Simulation summary

DFT (r2SCAN) gives H4 Pd1 Rb2 in P42/mnm an average Bader volume per Rb atom of 30.2 Å3, an average Bader volume per Pd atom of 28.0 Å3 and an average Bader volume per H atom of 12.1 Å3. r2SCAN+U predicts that maricite NaNiPO4 in Pnma has an average Bader volume per Na atom of 7.5 Å3, an average Bader volume per Ni atom of 9.5 Å3, an average Bader volume per P atom of 2.7 Å3 and an average Bader volume per O atom of 13.4 Å3. r2SCAN+U gives Ca2 F8 Na1 Pu1 in I4/mmm an average Bader volume per Na atom of 8.2 Å3, an average Bader volume per Ca atom of 11.4 Å3, an average Bader volume per Pu atom of 17.7 Å3 and an average Bader volume per F atom of 14.7 Å3. r2SCAN+rVV10 predicts that La6 Pd1 Te2 in P-62m has an average Bader volume per La atom of 28.9 Å3, an average Bader volume per Pd atom of 30.7 Å3 and an average Bader volume per Te atom of 37.7 Å3. r2SCAN+U+rVV10 gives Br8 Cu2 Mo1 Rb1 in P-1 an average Bader volume per Rb atom of 30.3 Å3, an average Bader volume per Cu atom of 12.6 Å3, an average Bader volume per Mo atom of 15.2 Å3 and an average Bader volume per Br atom of 35.0 Å3. DFT (r2SCAN) predicts that Sc6Ru5Pd in Immm has an average Bader volume per Sc atom of 10.1 Å3, an average Bader volume per Ru atom of 22.9 Å3 and an average Bader volume per Pd atom of 22.5 Å3. DFT (r2SCAN) gives Au1 Ga1 Zr6 in Pm-3 an average Bader volume per Zr atom of 18.5 Å3, an average Bader volume per Au atom of 29.3 Å3 and an average Bader volume per Ga atom of 25.3 Å3. r2SCAN+U predicts that Ba2CuRuO6 in I4/mmm has an average Bader volume per Ba atom of 21.0 Å3, an average Bader volume per Cu atom of 8.9 Å3, an average Bader volume per Ru atom of 9.2 Å3 and an average Bader volume per O atom of 11.9 Å3. r2SCAN+rVV10 predicts that Bi4 Cu1 La2 in P-4m2 has an average Bader volume per La atom of 23.8 Å3, an average Bader volume per Cu atom of 16.6 Å3 and an average Bader volume per Bi atom of 35.6 Å3. DFT (r2SCAN) predicts that Ge2 Sn5 Sr4 in P2/m has an average Bader volume per Sr atom of 21.1 Å3, an average Bader volume per Sn atom of 37.9 Å3 and an average Bader volume per Ge atom of 30.5 Å3. r2SCAN+rVV10 predicts that C5H3NOS in P21/c has an average Bader volume per C atom of 10.2 Å3, an average Bader volume per H atom of 5.0 Å3, an average Bader volume per O atom of 16.3 Å3, an average Bader volume per N atom of 23.2 Å3 and an average Bader volume per S atom of 24.9 Å3. DFT (r2SCAN) gives Al1 Cu1 Ho1 in P-62m an average Bader volume per Ho atom of 16.8 Å3, an average Bader volume per Cu atom of 22.9 Å3 and an average Bader volume per Al atom of 16.0 Å3. DFT (r2SCAN) predicts that Cu3Ag2Ga8 in P2/m has an average Bader volume per Cu atom of 13.3 Å3, an average Bader volume per Ag atom of 20.3 Å3 and an average Bader volume per Ga atom of 16.8 Å3. DFT (r2SCAN) predicts that Cd1 Ga4 Mg1 S8 in P-4 has an average Bader volume per Mg atom of 6.5 Å3, an average Bader volume per Cd atom of 19.9 Å3, an average Bader volume per Ga atom of 12.5 Å3 and an average Bader volume per S atom of 29.9 Å3. DFT (r2SCAN) gives Au1 In7 Sr2 in P4mm an average Bader volume per Sr atom of 21.9 Å3, an average Bader volume per Au atom of 31.0 Å3 and an average Bader volume per In atom of 28.8 Å3. DFT (r2SCAN) predicts that RbKNa2Li12Si4O16 in I4/m has an average Bader volume per Rb atom of 23.2 Å3, an average Bader volume per K atom of 16.1 Å3, an average Bader volume per Na atom of 8.0 Å3, an average Bader volume per Li atom of 3.0 Å3, an average Bader volume per Si atom of 2.8 Å3 and an average Bader volume per O atom of 17.2 Å3. DFT (r2SCAN) gives Hf2V3Ru in R-3m an average Bader volume per Hf atom of 15.3 Å3, an average Bader volume per V atom of 14.2 Å3 and an average Bader volume per Ru atom of 23.2 Å3. DFT (r2SCAN) predicts that Al4 La1 Sr1 in F-43m has an average Bader volume per Sr atom of 18.8 Å3, an average Bader volume per La atom of 24.7 Å3 and an average Bader volume per Al atom of 23.4 Å3. DFT (r2SCAN) predicts that Au2 Ga3 Mg2 in C2/m has an average Bader volume per Mg atom of 6.8 Å3, an average Bader volume per Au atom of 29.4 Å3 and an average Bader volume per Ga atom of 18.5 Å3. r2SCAN+rVV10 predicts that Ag2 Bi2 La1 in Cmcm has an average Bader volume per La atom of 23.6 Å3, an average Bader volume per Ag atom of 19.7 Å3 and an average Bader volume per Bi atom of 33.1 Å3. r2SCAN+U gives O11 Si4 V2 in P-1 an average Bader volume per V atom of 8.8 Å3, an average Bader volume per Si atom of 2.7 Å3 and an average Bader volume per O atom of 15.2 Å3. r2SCAN+U gives NaTlUBr6 in P-31c an average Bader volume per Na atom of 9.8 Å3, an average Bader volume per Tl atom of 34.5 Å3, an average Bader volume per U atom of 20.3 Å3 and an average Bader volume per Br atom of 43.6 Å3. DFT (r2SCAN) predicts that NiCo2S4 in Fd-3m has an average Bader volume per Ni atom of 12.3 Å3, an average Bader volume per Co atom of 8.9 Å3 and an average Bader volume per S atom of 17.6 Å3. r2SCAN+rVV10 gives Ga1 La3 Te6 in Cmc21 an average Bader volume per La atom of 23.9 Å3, an average Bader volume per Ga atom of 18.5 Å3 and an average Bader volume per Te atom of 44.5 Å3. DFT (r2SCAN) gives B4 Mn1 Ti3 in Pmmm an average Bader volume per Ti atom of 8.7 Å3, an average Bader volume per Mn atom of 15.1 Å3 and an average Bader volume per B atom of 9.2 Å3. DFT (r2SCAN) predicts that Mg3Ag4In in P4/mmm has an average Bader volume per Mg atom of 6.3 Å3, an average Bader volume per Ag atom of 26.7 Å3 and an average Bader volume per In atom of 21.4 Å3. r2SCAN+rVV10 gives BaPuS3 in Pnma an average Bader volume per Ba atom of 27.2 Å3, an average Bader volume per Pu atom of 18.5 Å3 and an average Bader volume per S atom of 30.6 Å3. DFT (r2SCAN) gives ordered YIn0.5Ga0.5 in P4/mmm an average Bader volume per Y atom of 17.9 Å3, an average Bader volume per In atom of 33.2 Å3 and an average Bader volume per Ga atom of 29.0 Å3. r2SCAN+rVV10 predicts that Al4 Ba1 Te7 in Pc has an average Bader volume per Ba atom of 33.0 Å3, an average Bader volume per Al atom of 8.4 Å3 and an average Bader volume per Te atom of 48.1 Å3. r2SCAN+rVV10 predicts that Ga3 I6 In1 Na2 in C2/m has an average Bader volume per Na atom of 10.4 Å3, an average Bader volume per In atom of 30.6 Å3, an average Bader volume per Ga atom of 25.0 Å3 and an average Bader volume per I atom of 49.5 Å3. DFT (r2SCAN) predicts that As7 Ca2 Fe12 in Pm has an average Bader volume per Ca atom of 12.3 Å3, an average Bader volume per Fe atom of 12.3 Å3 and an average Bader volume per As atom of 20.0 Å3. DFT (r2SCAN) predicts that YCoPdGe2 in I-4m2 has an average Bader volume per Y atom of 15.7 Å3, an average Bader volume per Co atom of 14.2 Å3, an average Bader volume per Pd atom of 19.1 Å3 and an average Bader volume per Ge atom of 18.5 Å3.